- Ni3Si4 [R-3m]: r²SCAN (remark: with most of the surface rearranged) particle elongation (Gibbs–Wulff construction) 1.01, flatness of the equilibrium crystal shape 1, surface area fraction of the dominant form on the equilibrium crystal shape 36 %, mean surface energy of the equilibrium morphology 1.498 J/m², ΔEf (5 nm particle) -0.222 eV atom⁻¹, sphericity (Wulff construction) 0.94
- TiGeO4 [Cmmm]: r²SCAN particle elongation (Gibbs–Wulff construction) 1.321, flatness of the equilibrium crystal shape 1.36, surface area fraction of the dominant form on the equilibrium crystal shape 26 %, mean surface energy of the equilibrium morphology 1.14 J/m², ΔEf (5 nm particle) -2.464 eV atom⁻¹, sphericity (Wulff construction) 0.91
- NbFeB [P-62m]: r²SCAN particle elongation (Gibbs–Wulff construction) 1, flatness of the equilibrium crystal shape 1.02, surface area fraction of the dominant form on the equilibrium crystal shape 42.4 %, mean surface energy of the equilibrium morphology 3.18 J/m², ΔEf (5 nm particle) -0.231 eV atom⁻¹, sphericity (Wulff construction) 0.97
- Ti7Sn3O20 [Cmmm]: r²SCAN particle elongation (Gibbs–Wulff construction) 1.78, flatness of the equilibrium crystal shape 1, surface area fraction of the dominant form on the equilibrium crystal shape 35 %, mean surface energy of the equilibrium morphology 0.92 J/m², ΔEf (5 nm particle) -2.762 eV atom⁻¹, sphericity (Wulff construction) 0.838